DFT results

* monolayer MoSe2, etch step ClF3(g) → ClF2 (near the surface, with no covalent bond to it) + F (on 1 Se), where the ClF2 is held as an anion (ClF3 breaking its Cl-F bond), 1.51 nm² cell: r2SCAN+rVV10 (remark: charges from the smooth valence density) Bader charge of the reacting Se atom at the transition state -0.38 e, Bader charge of the reacting Cl atom at the transition state 1.01 e, Bader charge of the reacting F atom at the transition state -0.40 e